Si(110):H with one Si–H bond per top-layer atom, reaction Si2H6 → SiH2(SiH3)* + H* (opening one of the surface's Si-Si bonds), 1.25 nm² surface unit cell
functional: rev-vdW-DF2//r2SCAN+rVV10
remark: r2SCAN+rVV10 missed its lab check on barriers
reaction barrier from the adsorbed state: 2.43 eV
transition-state level, with the zero of energy at the separated reactants: 2.18 eV

adsorbate-free m-HfO₂(1̄11), ligand transfer O* + BF3 → O-BF2* + F*, which hands F to a top Hf atom (originally bonded to 6 O), surface unit cell of 1.31 nm²
functional: r2SCAN+rVV10
remark: not checked against measurements; a higher saddle may lie on the way; the saddle covers only a later part of the step
energy barrier from the adsorbed state: 0.42 eV
relative energy of the transition state, with the separated reactants as zero: -2.14 eV

β-phase Si₃N₄(0001) with surface group densities of 6.0 nm⁻² (NH₂) and 6.0 nm⁻² (NH), reaction N-Hf(C5H5)(NMe2)2* + NH3 + NH3 → N-Hf(C5H5)(NH2)(NMe2)* + HNMe2 + NH3 (co-reactant's ligand exchange; following N-H* + HfCp(NMe2)3 → N-Hf(C5H5)(NMe2)2* + HNMe2; the grafted Hf is bonded to one NH of the surface), surface cell area 1.50 nm²
functional: HSE06-D3(BJ)//r2SCAN+rVV10
remark: r2SCAN+rVV10 missed its lab check on barriers
energy barrier measured from the adsorbed state: 0.98 eV
ΔE‡ measured from the infinitely separated reactants: 0.21 eV
reverse reaction barrier relative to the adsorbed product state: 0.50 eV

a-SiO₂ with F at an areal density of 4.1 × 10¹⁴ cm⁻², etch step (*O)2SiF2 + HCl(g) → (*O)SiClF2 + *OH (HCl breaking the Si-O back bond), Si site, starting coordination 2 F (1.56, 1.58 Å) + 2 O (1.60, 1.61 Å), rupture of the 1.61 Å bond, lateral cell area 1.45 nm²
functional: HSE06-D3(BJ)//r2SCAN+rVV10 with a ωB97M-V cluster correction
remark: r2SCAN+rVV10 missed its lab check on barriers; one patch of a glass that a learned potential made; one site of one small amorphous model; the surface is metastable, as it has a lower form
activation energy Ea with respect to the adsorbed reactant state: 1.62 eV
transition-state energy minus the sum of the isolated reactant energies: 1.32 eV
back-reaction barrier: 1.09 eV
overall activation energy (maximum energy increase from any state to any subsequent state): 1.62 eV

bare Cu(111), reaction [CH2O3S]H* + RuO4 → [CH2O3S]ORuO2(OH)* at a full inhibitor layer of methanesulfonic acid (bound by MeSO3H → CH3SO3* + ½ H2; 5.4 per nm²), 1.48 nm² cell
functional: rev-vdW-DF2//r2SCAN+rVV10
remark: not checked against measurements; an unconfirmed saddle; the adsorbed precursor is ionized, so this holds only at about one per cell; the reference layer relaxed to a lower form
reaction barrier from the adsorbed state: 1.49 eV

otherwise hydrogen-terminated Si(001) 2x1 surface, reaction F* + H* → HF(g) (recombinative desorption) at the two atoms of one dimer (Ge-F and Ge-H), surface cell area 2.36 nm²
functional: r2SCAN+rVV10
remark: this method missed its lab check on barriers
activation energy: 1.83 eV
reverse reaction barrier relative to the adsorbed product state: 0.27 eV
max(Ej − Ei) over all states i and later states j of the reaction path, including the desorbed state: 1.89 eV

amorphous Al2O3 with 7.2 OH per nm², carrying the product of MoF6 → MoF5* + F* (with one of the surface's O pulled off it and onto the Mo in the product's settled form, so that the unit has no bond to the surface), reaction MoOF5* + H2 → MoHF5(OH)*, 1.11 nm² surface unit cell
functional: optB88-vdW//r2SCAN+rVV10
remark: not checked against measurements; one patch of a glass that a learned potential made; the precursor's own reaction is doubtful; the slab has a lower form
reaction barrier from the adsorbed state: 2.36 eV
transition-state level, with the zero of energy at the separated reactants: 2.25 eV
ΔE, separated reactants → adsorbed products: 1.28 eV

TiN(111) with a full monolayer of O at the next-layer N lattice sites and 1/3 ML H bonded to O, reaction C5H13O2Si* + H* → C3H8 + C2H6O2Si* at a full inhibitor layer of trimethoxy(propyl)silane (bound by Si(nPr)(OMe)3 + H* → SiC5H13O2* + CH4O; 1.8 per nm²), 1.62 nm² surface unit cell
functional: rev-vdW-DF2//r2SCAN+rVV10
remark: r2SCAN+rVV10 missed its lab check on layers' densities and losses; a higher saddle may lie on the way
activation barrier: 1.85 eV

Ge(100)-(2×1), with one Cl on each dimer atom, etch step (*Ge)2(*GeCl)GeCl + HCl(g) → (*Ge)(*GeCl)GeCl2 + *GeH (HCl breaking the Ge-Ge back bond), 1.28 nm² cell
functional: HSE06-D3(BJ)//r2SCAN+rVV10
remark: r2SCAN+rVV10 missed its lab check on barriers
energy barrier from the adsorbed state: 1.66 eV
relative energy of the transition state, with the separated reactants as zero: 1.50 eV
transition-state energy relative to the final state, ETS − EFS: 1.07 eV
overall energy barrier (largest energy rise from any state to any later state): 1.66 eV